rhombohedral Al$_4$C$_3$ by r2SCAN → electron-phonon coupling strength calculated with r2SCAN for 0.1 added electrons per atom 2.48, α²F-weighted log-average phonon energy from r2SCAN with 0.1 excess electrons per atom 19.7 meV, T$_c$ (anisotropic, r2SCAN, 0.1 e⁻/atom doping) 48.1 K, r2SCAN superconducting transition temperature at a doping of 0.1 electrons per atom 48.3 K
hexagonal GaTe (space group P6$_3$/mmc, hexagonal) by r2SCAN → electron-phonon coupling strength calculated with r2SCAN for 0.1 added electrons per atom 1.07, α²F-weighted log-average phonon energy from r2SCAN with 0.1 excess electrons per atom 7.1 meV, T$_c$ (anisotropic, r2SCAN, 0.1 e⁻/atom doping) 6.5 K, r2SCAN superconducting transition temperature at a doping of 0.1 electrons per atom 6.4 K